{"formula": "y-Y2Si2O7", "case": "silicon-site niobium (NbSi) (site 2 of 2), 1 out of 8", "xc": "HSE06 hybrid DFT", "calculated widest gap near the Fermi level [eV]": 3.648, "calculated gap between filled and empty levels [eV]": 2.367, "net spin moment of the cell [μB]": 1, "largest spin moment on one atom [μB]": 0.372}
{"formula": "Lu6In2S7O5", "sg": "P1, triclinic", "xc": "HSE06 hybrid DFT", "calculated band gap [eV]": 3.34}
{"formula": "VMn3Te8", "case": "neutral vanadium on the tellurium site (next to 3 Mn) in a sheet, 36-atom supercell", "xc": "HISS", "remark": "doubtful: the moment doesn't fit the electron count, so bands are partly filled on this k-mesh", "calculated gap between filled and empty levels [eV]": 0.000, "net spin moment of the cell [μB]": 37.98, "largest spin moment on one atom [μB]": 4.267}
{"formula": "wolframite-type InNbO4", "case": "niobium-site rhenium (ReNb), 1 out of 4", "xc": "r2SCAN meta-GGA", "substitution energy [eV]": 5.13}
{"formula": "(110) IrRh3 surface", "sg": "Pmmm, orthorhombic", "case": "film 10.9 angstroms in thickness", "xc": "SOGGA", "remark": "doubtful", "density of states within about 0.2 eV of the Fermi level [states/eV per atom]": 1.385}
{"formula": "MgScSe2", "sg": "R3m, rhombohedral", "case": "selenium-site chlorine (ClSe) (site 1 of 2), 1 out of 14", "xc": "DFT (PBEsol)", "density of states within about 0.4 eV of the Fermi level [states/eV per atom]": 0.498}
{"formula": "LaYIn6", "sg": "P4/mmm", "case": "Sr substituting for La, 1 in 4", "xc": "TM", "remark": "doubtful: it includes the strain energy of another functional's geometry", "substitution energy [eV]": 0.93}
{"formula": "Ag5BiTe6", "sg": "C2/m, monoclinic", "case": "neutral tellurium on the silver site (TeAg) (site 1 of 3), 36-atom supercell", "xc": "r2SCAN meta-GGA", "mean outward shift of the defect site's first shell of neighbours [Å]": 0.057, "largest shift of a host atom [Å]": 0.279}